{"formula": "Bi(IO3)2Cl", "sg": "#5", "xc": "HSE06", "calculated bandgap [eV]": 3.8}
{"formula": "Cs2PdBr4", "sg": "P4/mmm", "case": "(111) surface", "xc": "r2SCAN+rVV10", "ionization potential [eV]": 5.9}